Calculated properties

PBEsol run on ZrTa2TiSi4 (Pmmm) finished: energy of formation = -0.44 eV per atom